Computed values

Cu3BiS4 (Pmn2_1, No. 31) by G₀W₀@r2SCAN → lifetime of electrons at 2 eV by G0W0 9.0 fs, inelastic mean free path of electrons at 2 eV by G0W0 1.6 nm, inelastic mean free path of electrons at 5 eV by G0W0 0.9 nm, lifetime of holes at 2 eV by G0W0 1.5 fs, inelastic mean free path of holes at 2 eV by G0W0 0.1 nm
GaFe3Mn3SiB (P-6, No. 174) by r²SCAN → bulk modulus 146 GPa
KNi2CoO6 (C2/m) by r2SCAN+U → density 4.03 g/cm³, energy above competing phases -29 meV/atom
W6BaBr3Cl11 (P31c, No. 159) by r²SCAN → energy of formation -1.13 eV/atom
TaHfSc2CN3 (P4mm, No. 99), spin-orbit: if heavy by the bands' velocities (r2SCAN, with PBEsol's spin-orbit correction) → plasma energy in r2SCAN, with any correction for spin-orbit coupling 5.04 eV
VIrO4 (I4_1md, No. 109) by r2SCAN+U → energy of formation -1.72 eV/atom
GaIrSi6 (R-3m, No. 166) by r²SCAN → volume 18.6 Å³/atom
GaNiTa (Pnma, No. 62) by r²SCAN → net moment 0.00 μB/atom
GaHgAgSe3 (C222_1, No. 20), temperature: 300 by Boltzmann equation in PET-MAD, on a structure that the potential relaxed and DFT didn't → free path beyond which half of the heat is carried at 300 K by the Boltzmann equation in a learned potential 15.1 nm
Ti5Pb5O14 (P1, No. 1) by HSE → lattice thermal conductivity in its best direction at 300 K by the Boltzmann equation in HSE06 2.19 W/(m K)
Be2AsN3 (010) (Imm2, No. 44) by r²SCAN → ionization energy 6.34 eV
KGe2Si5Sb (R3m, No. 160) by r2SCAN+rVV10 → bulk modulus 53 GPa